Computed values

At the DD-RSH-CAM level, N on O's site in Pb2ZrTiO6 (space group R3m) (on the 9b site with 1 Zr + 1 Ti + 1 Pb neighbours at a mean 2.19 Å) shows a d_NN(N–O) at q = +5 of 1.24 angstrom, a displacement of N from the lattice site in charge state +5 of 2.27 angstrom, a d_NN(N–O) at q = +4 of 1.33 angstrom, a displacement of N from the lattice site in charge state +4 of 1.84 angstrom, a d_NN(N–Ti) at q = -1 of 1.94 angstrom and a displacement of N from the lattice site in charge state -1 of 0.07 angstrom. At the HSE level, the point defect N_i in ferroelectric LiNbO3 (remark: this charge state isn't settled) shows a d_NN(N–O) at q = +5 of 1.24 angstrom, a d_NN(N–O) at q = +2 of 1.35 angstrom, a d_NN(N–O) at q = 0 of 1.29 angstrom, a d_NN(N–O) at q = -1 of 1.42 angstrom and a d_NN(N–Nb) at q = -3 of 2.05 angstrom. At the r²SCAN level, the point defect N_i in alpha-Al2O3 shows a d_NN(N–O) at q = +3 of 1.44 angstrom and a d_NN(N–O) at q = +1 of 1.27 angstrom. At the DD-RSH-CAM level, the point defect N_i in bixbyite In2O3 (space group Ia-3, no. 206) shows a d_NN(N–O) at q = +3 of 1.23 angstrom, a d_NN(N–O) at q = +2 of 1.32 angstrom, a d_NN(N–O) at q = +1 of 1.23 angstrom and a d_NN(N–O) at q = 0 of 1.33 angstrom.